DFT results

At the r2SCAN level, an O atom (bonded to 3 Ga; 3.43 Å from the defect) at an O vacancy (charge 0; the missing O was bonded to 3 Ga; nearest metals Ga at 2.1 Å, Ga at 2.1 Å, Ga at 2.3 Å, Ga at 3.0 Å and Ga at 3.2 Å) in am-Ga2O3 (remark: not checked against measurements; a learned potential made the glass; with the core hole its sign may differ) shows an initial-state O 1s binding-energy shift (relative to its element's mean in the defect-free film) of -0.16 eV and an initial-state O 1s binding-energy shift (relative to the same atom without the defect) of -0.26 eV.
At the r2SCAN level, an O atom (bonded to 2 In and 1 Ga; 3.26 Å from the defect) at an O vacancy holding one H (charge +1; as H on metal; the missing O was bonded to 3 In; nearest metals In at 2.0 Å, In at 2.5 Å, In at 3.2 Å, In at 3.3 Å and Ga at 3.5 Å) in amorphous In-Ga-Zn oxide (In:Ga:Zn = 3:2:1) (remark: not checked against measurements; a learned potential made the glass; without the cell's charged background, about 0.2 eV higher per unit of positive charge; with the core hole its sign may differ) shows an initial-state O 1s binding-energy shift (relative to its element's mean in the defect-free film) of 0.02 eV and an initial-state O 1s binding-energy shift (relative to the same atom without the defect) of -0.06 eV.